First-principles data

formula, space group, case, method, remark, result
Hf3Zr2Se10, C2/m, -, rVV10, without LO-TO splitting, top zone-centre optical mode 237 cm^-1
Zr2PtGa2, P4/mbm, "V substituting for Zr, 1 in 12", DFT-r2SCAN, -, mean density of states in a window of roughly ±0.4 eV centred on EF 0.396 states/eV per atom; spin polarisation of the electronic states near the Fermi level 0.51 %; maximum atom-resolved spin moment 1.902 Bohr magnetons
Cu₂HgGeTe₃S, "Cm, monoclinic", -, DFT-r2SCAN, -, ΔE_mix vs. I4̄2m Cu₂HgGeS₄ and I4̄2m Cu₂HgGeTe₄ 21.48 meV/atom
TaOI2, -, sheet, DFT-r2SCAN, -, electron affinity χ 4.0 eV